Task: estimate the r2SCAN+U+rVV10 result for rubidium cobalt trichloride [No. 194] (at 300 K).
Answer: median heat-carrier speed in the least thermally conductive direction 1.6 km/s and κ-weighted median phonon lifetime for transport along the least conductive direction 3.9 ps

Task: estimate the r2SCAN+rVV10 result for WMoTe3Se [P3m1] (at 300 K).
Answer: median vg of heat-carrying phonons along the κ_max direction 2.0 km/s and median τph (heat carriers, highest-κ direction) 47 ps

Q: What does r2SCAN+rVV10 give for RhSeF [No. 12] (at 300 K)?
A: The median vg of heat-carrying phonons along the κ_max direction is 2.1 km/s and the median τph (heat carriers, highest-κ direction) is 14 ps.

Q: What does r2SCAN+rVV10 give for ZrGeSeS3 [Cmc21] (at 300 K)?
A: The median heat-carrier speed in the least thermally conductive direction is 1.3 km/s and the κ-weighted median phonon lifetime for transport along the least conductive direction is 60 ps.